Simulation summary

[HSEsol] zincblende aluminium phosphide [F-43m], -4.5% [110] uniaxial strain, lateral dimensions fixed: calculated smallest direct gap = 4.061 eV; vs observed: unstrained AlP (zincblende, F-43m): smallest direct gap 3.63 eV (at zone centre, extrapolated to 0 K)
[HSE06@PBE] InGaS2 [P63mc]: calculated band gap = 1.78 eV
[PBEsol] CdS₂Se₂Zn₃ [P3m1]: hole mass (harmonic mean over directions) = 0.351 m_e
[LDA] Ge₅Si₄Sn [Imm2] (remark: doubtful: it includes the strain energy of another functional's geometry): formation energy = 0.05 eV per atom
[r2SCAN] Al3InAs4 [P-43m]: calculated band gap = 1.88 eV
[PET-MAD-S 1.6 (machine-learned potential)] LuB₄ (lutetium tetraboride) [P4/mbm]: formation energy = -0.62 eV per atom
[r2SCAN] PtGe (platinum monogermanide) [F-43m], pressurized to 4 GPa: density of states at the Fermi level = 0.401 states/eV per atom, mean Fermi velocity = 9.980 10⁵ m/s
[PBE+D3(BJ)] GaLiSSe [P-6m2]: volume = 22.1 Å³ per atom
[PBEsol0] Al₂AsP [R3m]: calculated band gap = 2.65 eV
[PBEsol] CGeMn₂Y [Cmcm], ferromagnetic order: density of states within about 0.4 eV of the Fermi level = 0.636 states/eV per atom, spin polarisation near the Fermi level = -4.36 %, largest spin moment on one atom = 1.158 μB
[PBEsol] hcp magnesium metal: resistivity times mean free path, ρλ (in the basal plane) = 9.841 10⁻¹⁶ Ω m², resistivity times mean free path, ρλ (along c) = 8.910 10⁻¹⁶ Ω m²
[PBE] Ge₃N₈Sn₃ [R3]: formation energy = 0.25 eV per atom
[PBE] CuInO [Cmme] (remark: doubtful: it includes the strain energy of another functional's geometry): formation energy = -0.42 eV per atom
[vdW-DF2] PbS (lead(II) sulfide), sheet: electron affinity = 2.96 eV
[PBE0@PBE] AsGa₆P₅ [C222]: calculated smallest direct gap = 2.830 eV
[MACE-MPA-0+D3(BJ) (machine-learned potential)] AsBiTe₂ [P3m1]: bulk modulus = 47 GPa